DFT results

- BaMnNiAs₂ (space group I4̄m2): r2SCAN bulk modulus 58 GPa
- C₄H₆N₂O (space group C2/c): r2SCAN + SOC valence spin splitting 0.00 meV, valence spin splitting coefficient α 0.00 eV Å, conduction spin splitting 0.00 meV, conduction spin splitting coefficient α 0.00 eV Å
- Sr₂NiPd₃Sn₄ (space group P4̄m2): r2SCAN field gradient Vzz (Sr) 1.21 ×10²¹ V/m², field gradient's asymmetry (Sr) 0.13, quadrupole coupling size (Sr) 8.91 MHz, highest NQR line (Sr) 1.48 MHz, field gradient Vzz (Ni) -0.35 ×10²¹ V/m², field gradient's asymmetry (Ni) 0.00
- Sr4MgAg (space group P21/m): r2SCAN field gradient Vzz (Mg) -0.74 ×10²¹ V/m², field gradient's asymmetry (Mg) 0.39, quadrupole coupling size (Mg) 3.54 MHz, highest NQR line (Mg) 1.03 MHz, field gradient Vzz (Ag) 2.80 ×10²¹ V/m², field gradient's asymmetry (Ag) 0.31
- Cu2NiF6 (space group C2/c): r2SCAN+U nearest neighbours (Cu–F) 1.84 Å, nearest neighbours (Ni–F) 1.96 Å
- Y₈NiGa₂ (space group C2/m): r2SCAN electrons per atom (filled shells, Y 4d) 2.1, band centre from the Fermi level (filled shells, Y 4d) -1.36 eV, electrons per atom (filled shells, Ni 3d) 8.8, band centre from the Fermi level (filled shells, Ni 3d) -2.08 eV, electrons per atom (filled shells, Ga 4s) 1.2, band centre from the Fermi level (filled shells, Ga 4s) -6.33 eV
- Tl₂Hg₂PdBr₈ (space group C2/m): r2SCAN+rVV10 formation energy -0.66 eV/atom
- Y3MgRhIr2Sn2 (space group Amm2): r2SCAN interband ε2 (0.5 eV) 77, interband ε2 (0.75 eV) 54, interband ε2 (1 eV) 33, interband ε2 (1.25 eV) 24, interband ε2 (1.5 eV) 23, interband ε2 (2 eV) 15
- Ba₂OSe (space group P4/nmm): r2SCAN+rVV10 gap slope with pressure -55.2 meV/GPa, calculated gap slope with log volume 2.44 eV, calculated least direct gap slope with log volume 2.16 eV, hydrostatic bulk modulus 44.1 GPa
- Pb₅Al₃F₁₉ (space group I4cm): r2SCAN electrons per atom (filled shells, F 2p) 5.6, band centre from the valence band top (filled shells, F 2p) -2.78 eV
- C₁₇H₁₄O₃ (space group Cmc2₁): r2SCAN+rVV10 electrons per atom (filled shells, C 2p) 2.7, band centre from the valence band top (filled shells, C 2p) -4.89 eV, electrons per atom (filled shells, H 1s) 0.7, band centre from the valence band top (filled shells, H 1s) -5.29 eV, electrons per atom (filled shells, O 2p) 4.5, band centre from the valence band top (filled shells, O 2p) -3.81 eV
- Sr2Au3Al4Sb (space group P-4m2): r2SCAN colour CIELAB (L*) 76, colour CIELAB (a*) -3, colour CIELAB (b*) -1, colour CIELAB (C*) 4
- TaNb₂Te₄Se₂ (space group P3m1): HSE06 calculated band gap 0.00 eV
- ZrMn₃Ni₁₂ (space group P4/mmm): r2SCAN electrons per atom (filled shells, Zr 4d) 3.3, band centre from the Fermi level (filled shells, Zr 4d) -3.24 eV, electrons per atom (filled shells, Mn 3d) 5.7, band centre from the Fermi level (filled shells, Mn 3d) -2.61 eV, electrons per atom (filled shells, Ni 3d) 8.8, band centre from the Fermi level (filled shells, Ni 3d) -2.12 eV
- C21H16O (space group P-1): r2SCAN+rVV10 hole mass (at 21° from [110]) 2.4 m_e, hole mass (at 22° from [1−1−1]) 7.5 m_e, hole mass (at 10° from [1−11]) 8.7 m_e
- CrMnRu₄Ga₂ (space group P4/mmm): r2SCAN states at the Fermi level per eV per atom of its element (Cr 3d) 1.47, states at the Fermi level per eV per atom of its element (Mn 3d) 0.23, states at the Fermi level per eV per atom of its element (Ru 4d) 0.92, states at the Fermi level per eV per atom of its element (Ga 4s) 0.028, states at the Fermi level per eV per atom of its element (Ga 4p) 0.16
- CuZnGa (space group F4̄3m): r2SCAN states at the Fermi level 0.31 per eV per atom
- Mo₃S₇Cl₄ (space group P2₁/c): r2SCAN+rVV10 electron density of states mass 3.9 m_e, effective density of conduction states at 300 K 1.9e+20 per cm³, distance to the next conduction band 0.00 eV, hole mass 20 m_e, hole density of states mass 14 m_e, effective density of valence states at 300 K 1.3e+21 per cm³
- V₃MoSe₈ (space group Pm): r2SCAN+rVV10 volume 20.4 Å³/atom
- SrZn₃ (space group Pnma): r2SCAN field gradient Vzz (Sr) 1.44 ×10²¹ V/m², field gradient's asymmetry (Sr) 0.84, quadrupole coupling size (Sr) 10.6 MHz, highest NQR line (Sr) 1.66 MHz
- Ca₂HgBr₆ (space group C2/m): r2SCAN+rVV10 energy above hull 17 meV/atom, cohesive energy 3.26 eV/atom, density 4.50 g/cm³, formation energy with spin-orbit coupling -1.690 eV/atom
- Cs₈P₂S (space group Immm): r2SCAN+rVV10 energy above hull 11 meV/atom, cohesive energy 2.08 eV/atom, density 4.30 g/cm³
- C₇H₆BFO₂ (space group P1̄): r2SCAN+rVV10 elastic constant (C11) 15.0 GPa, elastic constant (C12) 7.4 GPa, elastic constant (C13) 8.9 GPa, elastic constant (C22) 28.5 GPa, elastic constant (C23) 4.3 GPa, elastic constant (C33) 30.7 GPa
- Ta₇Te₁₂ (space group C2/m): HSE06 sizes of the largest moments within atomic spheres (Ta) 0.90 μB